Simulation summary

Calculations on the reaction SiHF2* → SiHF* + F* on Rh(111) with rev-vdW-DF2 (remark: this method missed its lab check) yield an activation barrier from the adsorbed reactant of 1.23 eV. With r2SCAN+rVV10//rev-vdW-DF2, we obtain for the reaction CCCH2CH(O)CC* → CCCH2CHO* + C2* on W(110) (remark: the same calculation in rev-vdW-DF2 missed its lab check; the barrier may be too low, as DFT didn't follow the whole path) an activation barrier from the adsorbed reactant of 0.73 eV. Calculations on isomerization of the cyclic adsorbate cyclo[CCCH2CH2CH(O)CH]* to ring-opened CCH2CH2CH(O)CHC* on Ru(0001) with RPBE//rev-vdW-DF2 yield an activation barrier from the adsorbed reactant of 0.36 eV. Calculations on the reaction Ir(CH2CHCH2)(CH2CHCH)* → Ir(CH2CHCH2)* + CH2CHCH* on Ir(111) with rev-vdW-DF2 (remark: this method missed its lab check) yield an activation barrier from the adsorbed reactant of 0.47 eV. With r2SCAN+rVV10//rev-vdW-DF2, we obtain for CH3N* dissociation to CH2N* + H* at the (321) surface of molybdenum (remark: the same calculation in rev-vdW-DF2 missed its lab check) an activation barrier from the adsorbed reactant of 0.48 eV. Calculations on the reaction CH3NC(CH3)N* → CH3NC(CH2)N* + H* on Al-terminated RuAl(100) with RPBE//rev-vdW-DF2 (remark: the program warned about an electronic state) yield an activation barrier from the adsorbed reactant of 1.53 eV. Calculations on Ta(NH3)Cl2* → TaCl2* + NH3* on the N-terminated ε-TaN(10-11) surface with rev-vdW-DF2 (remark: this method missed its lab check; the barrier may be too low, as DFT didn't follow the whole path) yield an activation barrier from the adsorbed reactant of 0.42 eV. Calculations on the reaction CHCCHC* → CCHC* + CH* on Ni(111) with RPBE//rev-vdW-DF2 yield an activation barrier from the adsorbed reactant of 1.29 eV. Calculations on CH2NH* → CH2N* + H* on the Al-terminated Al3Ta(110) surface with r2SCAN+rVV10//rev-vdW-DF2 (remark: the same calculation in rev-vdW-DF2 missed its lab check) yield an activation barrier from the adsorbed reactant of 1.37 eV and an energy of the transition state relative to the gas-phase reactant of -0.30 eV. Calculations on the dissociation of adsorbed CH3NH into adsorbed CH2NH and H on the Al/Sc-terminated Al3Sc(111) surface with optB88-vdW//rev-vdW-DF2 (remark: the same calculation in rev-vdW-DF2 missed its lab check) yield an activation barrier from the adsorbed reactant of 0.96 eV. Calculations on the reaction SiO* → O* + Si* on Mo/Si-terminated tetragonal MoSi2(110) with RPBE//rev-vdW-DF2 yield an activation barrier from the adsorbed reactant of 0.25 eV and an energy of the transition state relative to the gas-phase reactant of -1.47 eV. Calculations on the dissociation of adsorbed CoI2 into adsorbed CoI and I on the Co/Si-terminated CoSi(100) surface with r2SCAN+rVV10//rev-vdW-DF2 (remark: the same calculation in rev-vdW-DF2 missed its lab check; the energy of spin polarization is rev-vdW-DF2's; the slab's lower magnetic state isn't used) yield an activation barrier from the adsorbed reactant of 0.85 eV. Calculations on the formation of HfN* and Cl* from adsorbed HfNCl on (100)-oriented HfN with Hf/N surface termination with rev-vdW-DF2 (remark: this method missed its lab check; the program warned about an electronic state) yield an activation barrier from the adsorbed reactant of 0.65 eV. Calculations on the reaction Al(C2H5)2(dmap)* → Al(C2H5)2* + dmap* on Al/Ni-terminated NiAl(110) (dmap: 1-dimethylamino-2-propoxide) with optB88-vdW//rev-vdW-DF2 (remark: the same calculation in rev-vdW-DF2 missed its lab check) yield an activation barrier from the adsorbed reactant of 0.83 eV and an energy of the transition state relative to the gas-phase reactant of -1.03 eV. Calculations on AlH2(CH3) dissociation into AlH2 and CH3 on the Al-terminated (110) surface of γ-TiAl with r2SCAN+rVV10//rev-vdW-DF2 (remark: the same calculation in rev-vdW-DF2 missed its lab check; the slab's lower magnetic state isn't used) yield an activation barrier from the adsorbed reactant of 1.00 eV and an energy of the transition state relative to the gas-phase reactant of -1.28 eV. With r2SCAN+rVV10//rev-vdW-DF2, we obtain for the reaction Ni(CH2CHCH2)(Cp)* → Ni(CH2CHCH2)* + (Cp)* on Ni/Si-terminated NiSi(010) (axes b < a < c) (remark: the same calculation in rev-vdW-DF2 missed its lab check; the path may rise further; only an estimate, as no saddle converged) an activation barrier from the adsorbed reactant of 0.12 eV and an energy of the transition state relative to the gas-phase reactant of -2.40 eV. Calculations on CH3Cl* ⟶ CH3* + Cl* at the Si-terminated (011) facet of RhSi (MnP structure type, lattice constants b < a < c) with r2SCAN+rVV10//rev-vdW-DF2 (remark: the same calculation in rev-vdW-DF2 missed its lab check) yield an activation barrier from the adsorbed reactant of 0.71 eV and an energy of the transition state relative to the gas-phase reactant of 0.21 eV. With rev-vdW-DF2, we obtain for IrI3* dissociation to IrI2* + I* on Si-terminated IrSi(011) (cell axes ordered b < a < c) (remark: this method missed its lab check) an activation barrier from the adsorbed reactant of 0.37 eV. Calculations on CH2CCH(ads) → CH2C(ads) + CH(ads) on Al-terminated theta-CuAl2(001) with optB88-vdW//rev-vdW-DF2 (remark: the same calculation in rev-vdW-DF2 missed its lab check) yield an activation barrier from the adsorbed reactant of 1.77 eV. With optB88-vdW//rev-vdW-DF2, we obtain for the reaction Ti(N(CH3)2)2(Cp)* → Ti(N(CH3)2)(Cp)* + N(CH3)2* on N/Ti-terminated TiN(100) (remark: the same calculation in rev-vdW-DF2 missed its lab check) an activation barrier from the adsorbed reactant of 1.28 eV. Calculations on the dissociation of adsorbed Rh(PF3) into adsorbed Rh and adsorbed PF3 on the mixed Al/Rh-terminated RhAl(110) surface with rev-vdW-DF2 (remark: this method missed its lab check) yield an activation barrier from the adsorbed reactant of 1.03 eV. Calculations on CCHCHCC* dissociation into CHCHCC* and C* on the Al/Co-terminated CoAl(110) surface with RPBE//rev-vdW-DF2 yield an activation barrier from the adsorbed reactant of 1.89 eV. With RPBE//rev-vdW-DF2, we obtain for CHC(O)CHCO(ads) → OCCHCO(ads) + CH(ads) on Co(0001) an activation barrier from the adsorbed reactant of 0.26 eV. Calculations on the reaction Ti(N(CH3)2)3(Cp)* → Ti(CH3NCH2)(N(CH3)2)2(Cp)* + H* on Si-terminated C54-TiSi2(111) with RPBE//rev-vdW-DF2 (remark: the barrier may be too low, as DFT didn't follow the whole path; the reactant is unbound in this method, so this means little) yield an activation barrier from the adsorbed reactant of 1.30 eV. Calculations on the reaction Ni(dmap)2* → Ni(CH3N(CH3)CH2C(CH3)O)(dmap)* + H* on Si-terminated NiSi2(111) (dmap: 1-dimethylamino-2-propoxide) with optB88-vdW//rev-vdW-DF2 (remark: the same calculation in rev-vdW-DF2 missed its lab check; only an estimate, as no saddle converged) yield an activation barrier from the adsorbed reactant of 0.57 eV and an energy of the transition state relative to the gas-phase reactant of -1.12 eV. With r2SCAN+rVV10//rev-vdW-DF2, we obtain for the reaction SiH3OH* → SiH2OH* + H* on Ru/Si-terminated CsCl-type RuSi(110) (remark: the same calculation in rev-vdW-DF2 missed its lab check; it probably has a faster way to split) an activation barrier from the adsorbed reactant of 0.44 eV and an energy of the transition state relative to the gas-phase reactant of -1.56 eV.